## W(110) (clean surface), surface W atom (bonded to 10 W, and to C and O of the adsorbate; 0.1 Å above the adsorbate-free surface's top heavy atom; one of 2 alike) beside the adsorbed product of the step CoCp(CO)2 → Co(C5H5)(CO)* + CO*, coverage 0.88 per nm²
r²SCAN ΔSCF on r²SCAN+rVV10 geometries results
remark: its lab check passed, but had no case like this; the product may have lower forms
W 4f7/2 XPS peak position on a Fermi-referenced binding-energy scale calibrated with one measured line: 31.38 eV
W 4f7/2 relative binding energy (substrate line set to zero): -0.01 eV
initial-state term of ΔE_B(W 4f7/2) relative to the substrate line: 0.14 eV
screening component of the substrate-referenced tungsten 4f7/2 binding-energy shift: -0.15 eV